First-principles data

Q: What does PBEsol give for Cu2CdSnSeSTe2 [No. 8]?
A: The bulk modulus is 58 GPa.

Task: estimate the PBEsol result for SrGaAs [No. 156].
Answer: bulk modulus 45 GPa

Task: estimate the PET-OMat-S (machine-learned potential) result for Ba2Ca2BiTe2Br [I4/mmm].
Answer: bulk modulus 26 GPa

Task: estimate the SOGGA result for AuAlTe2 [I-42d].
Answer: bulk modulus 59 GPa